Calculated properties

the exchange reaction SnCl$_{4}$(g) + GeH$_{4}$(g) → SnHCl$_{3}$(g) + GeH$_{3}$Cl(g) was studied in ωB97X-D3(BJ), where its first reactant's reacting Sn–Cl bond length equals 2.28 Å, its Sn–Cl Mayer bond order in the first reactant (reacting bond) equals 1.04, its Hirshfeld charge q_Sn in reactant 1 equals 0.56 e, its length of the reacting Ge–H bond in the second reactant equals 1.53 Å, its Mayer bond order of the reacting Ge-H bond in the second reactant equals 0.96 and its Hirshfeld charge on Ge in the second reactant equals 0.24 e.
the reactant complex of the gas-phase ligand exchange SnHCl3 + BH3 → SnH2Cl2 + BH2Cl (singlet) was studied in ωB97X-D3(BJ), where its Sn–Cl separation for the bond that undergoes scission in the reaction equals 2.28 Å, its Mayer bond order of the Sn–Cl bond broken in the reaction equals 1.05, its B–H separation for the bond that undergoes scission in the reaction equals 1.28 Å, its Mayer bond order of the B–H bond broken in the reaction equals 0.59, its separation of the tin and hydrogen atoms between which the reaction forms a bond equals 1.94 Å and its Mayer bond order of the Sn–H bond formed in the reaction equals 0.35.